{"formula": "InGaZnO4", "sg": "P2/m", "case": "Al on Ga's site, Ga and Zn ordered in rows, charge 0, atom: O with 1 Al at 1.80 Å, 2 Zn at 1.98 Å and 1 Ga at 2.18 Å, 1.8 Å from the defect", "xc": "r2SCAN ΔSCF", "remark": "such values missed their lab check", "core-level O 1s binding-energy shift (relative to the same site in the perfect crystal) [eV]": -0.08, "core-level O 1s binding-energy shift (relative to the mean over O's sites in the perfect crystal) [eV]": 0.00, "initial-state part of the O 1s shift (relative to the same site in the perfect crystal) [eV]": -0.28, "final-state (screening) part of the O 1s shift (relative to the same site in the perfect crystal) [eV]": 0.20}